We ran rev-vdW-DF2 on subsurface interstitial S under the Si-terminated NiSi2(111) surface (2.0 S atoms/nm², most stable site 2.58 to 5.16 Å deep) (remark: a whole plane shifted sideways, so it may depend on the slab's size) and found that its S vib. freq. (fixed host, min. of 3 modes) is 248 cm-1, its S vibrational frequency (second highest of three modes, frozen lattice) is 390 cm-1 and its highest of the three vibrational frequencies of S (host atoms fixed) is 416 cm-1. When the transition-state structure for S diffusing into TiSi(210) (Si/Ti termination) (axes b < c < a, 1.0 S atoms/nm², between its most stable site up to 2.15 Å deep and that 2.15 to 4.3 Å deep) is calculated with rev-vdW-DF2 (remark: the saddle leads to a state with a displaced host atom), the vibrational wavenumber of S in the frozen host (lower of two modes normal to the path) is 354 cm-1 and the wavenumber ν̃ of the higher of two localised S modes across the path in a static lattice is 462 cm-1. When the S adatom on Rh(100) (most favorable site, 1.7 S atoms nm⁻²) is calculated with rev-vdW-DF2, the S vib. freq. (fixed host, min. of 3 modes) is 228 cm-1, the S vibrational frequency (second highest of three modes, frozen lattice) is 228 cm-1 and the highest of the three vibrational frequencies of S (host atoms fixed) is 272 cm-1. When an added sulfur atom in amorphous W₂N (in one cell, at the highest saddle of the easiest endless path, with nearby atoms W 2.28, W 2.28, W 2.32, W 2.36, N 2.40, N 2.58, W 2.86 Å away) is calculated with DFT (r2SCAN) (remark: a learned potential made the glass; no mode is imaginary here, as the unstable one also moves the host), the ω_min of the three S vibrational modes in the frozen-host approximation is 252 cm-1, the second-highest of the three vibrational frequencies of S in the frozen host is 401 cm-1 and the highest of the three S vibrational frequencies with host atoms fixed is 479 cm-1.